TPSS run on TiHfSi2 (Pmc21), on the lattice of TiNbSi2 finished: average DOS within approximately ±0.2 eV of the Fermi level = 0.244 states/eV per atom
WC run on ScZrNi4Al2 (P-6m2) finished: average DOS within approximately ±0.2 eV of the Fermi level = 0.745 states/eV per atom
DFT-LDA run on ordered TlOCl0.5I0.5 (Pmm2), +3.6% biaxial strain in the (001) plane, other dimensions held finished: average DOS within approximately ±0.2 eV of the Fermi level = 0.158 states/eV per atom
DFT-LDA run on AgMnO2 (C2/m) (remark: not the ground state) finished: average DOS within approximately ±0.2 eV of the Fermi level = 0.188 states/eV per atom, avg. Fermi velocity v_F = 2.068 10⁵ m/s, DOS spin polarization near E_F = 10.38 %, maximum site-projected spin moment = 3.120 μ_B
HSE12s+SOC run on TaNiSi (P-62m), on the lattice of ZrNiSi finished: average DOS within approximately ±0.2 eV of the Fermi level = 0.554 states/eV per atom
r2SCAN meta-GGA run on Mg2Sc (Fd-3m) finished: average DOS within approximately ±0.2 eV of the Fermi level = 1.024 states/eV per atom
r2SCAN meta-GGA run on Sr2NbO4 (I4/mmm), +1% uniaxial strain along [110] finished: average DOS within approximately ±0.2 eV of the Fermi level = 0.420 states/eV per atom, energy relative to the unstrained structure = 0.623 meV per atom, applied uniaxial stress (σ > 0 for tension) = 1.333 GPa
optB88-vdW run on TiCu4Al (Cmmm) finished: average DOS within approximately ±0.2 eV of the Fermi level = 0.322 states/eV per atom
MS-B86bl run on ScZrRuIr (F-43m) finished: average DOS within approximately ±0.2 eV of the Fermi level = 0.248 states/eV per atom
DFT (PBEsol) run on CdYAl4 (Immm) finished: average DOS within approximately ±0.2 eV of the Fermi level = 0.330 states/eV per atom, arithmetic mean of the Voigt and Reuss shear moduli = 39.33 GPa, polycrystalline Young's modulus (Hill) = 100.3 GPa, intraband plasma frequency ω_p (isotropic average) = 5.260 eV, orientation-averaged ρλ product = 15.27 10⁻¹⁶ Ω m², ν_H = 0.276
DFT (PBEsol) run on Ta3Co2Cu (P-3m1) finished: average DOS within approximately ±0.2 eV of the Fermi level = 0.778 states/eV per atom, arithmetic mean of the Voigt and Reuss shear moduli = 54.07 GPa, polycrystalline Young's modulus (Hill) = 149.8 GPa, elastic stiffness c11 = 314.3 GPa, elastic stiffness c12 = 198.8 GPa, elastic stiffness c13 = 144.4 GPa
TPSS run on Ta4Ga2CN (P-3m1), on the lattice of Ta4Al2CN finished: average DOS within approximately ±0.2 eV of the Fermi level = 0.313 states/eV per atom
DFT (PBEsol) run on Ti2V2C3 (I4/mmm) finished: average DOS within approximately ±0.2 eV of the Fermi level = 0.622 states/eV per atom, arithmetic mean of the Voigt and Reuss shear moduli = 144.7 GPa, polycrystalline Young's modulus (Hill) = 363.6 GPa, elastic stiffness c11 = 519.2 GPa, elastic stiffness c12 = 132.8 GPa, elastic stiffness c13 = 107.8 GPa
MS-B86bl run on Ru2Al7 (P-31m) (remark: doubtful) finished: average DOS within approximately ±0.2 eV of the Fermi level = 0.556 states/eV per atom
LAK run on ordered VW0.5Mo0.5 (Fm-3m), at 1.5 GPa finished: average DOS within approximately ±0.2 eV of the Fermi level = 0.869 states/eV per atom, avg. Fermi velocity v_F = 5.332 10⁵ m/s
LDA+SOC run on Ta2NbWCu2 (Cmmm), on the lattice of Ta2NbWRu2 finished: average DOS within approximately ±0.2 eV of the Fermi level = 0.626 states/eV per atom
DFT-LDA run on ordered Hf0.75Zr0.25C (Pmmm), on the lattice of Hf3TaC4 finished: average DOS within approximately ±0.2 eV of the Fermi level = 0.134 states/eV per atom
WC run on WPtCu (P4/nmm), +2% biaxial strain in the (110) plane finished: average DOS within approximately ±0.2 eV of the Fermi level = 0.467 states/eV per atom, energy relative to the unstrained structure = 9.007 meV per atom, mean in-plane stress σ_∥ (positive = tensile) = 4.674 GPa
SOGGA11 run on ordered YHfGe0.5Si0.5 (P4mm) finished: average DOS within approximately ±0.2 eV of the Fermi level = 0.704 states/eV per atom
DFT-LDA run on Y3CuSe6 (P-1) finished: average DOS within approximately ±0.2 eV of the Fermi level = 0.229 states/eV per atom
r2SCAN+SOC run on ZrZnGa2 (P4/mmm) finished: average DOS within approximately ±0.2 eV of the Fermi level = 0.224 states/eV per atom, avg. Fermi velocity v_F = 9.687 10⁵ m/s
vdW-DF3-opt2 run on Pt2Mo-type VNi2 (Immm), +1% uniaxial strain along [001] finished: average DOS within approximately ±0.2 eV of the Fermi level = 0.866 states/eV per atom, avg. Fermi velocity v_F = 3.457 10⁵ m/s, energy relative to the unstrained structure = 0.832 meV per atom, applied uniaxial stress (σ > 0 for tension) = 2.625 GPa
SG4 run on LaGaZn (C2/m) finished: average DOS within approximately ±0.2 eV of the Fermi level = 0.499 states/eV per atom
rMS-RPBEl run on La2InGe (Fm-3m) finished: average DOS within approximately ±0.2 eV of the Fermi level = 0.796 states/eV per atom, avg. Fermi velocity v_F = 4.287 10⁵ m/s